Computed values

r2SCAN+rVV10 run on fluorinated α-Al2O3(0001) with 15.3 F/nm², ligand transfer F* + BI3 → I* + BFI2, which hands I to a top Al atom (originally bonded to 3 O and 3 F), 1.37 nm² supercell finished: iodine-aluminum distance in the transition-state geometry, for the bond that forms = 2.64 angstrom, boron-fluorine distance in the transition-state geometry, for the bond that forms = 1.52 angstrom, r(B-I) at the TS, bond broken = 2.42 angstrom, r(F-Al) at the TS, bond broken = 1.92 angstrom, minimum possible magnitude of the TS imaginary frequency = 64 1/cm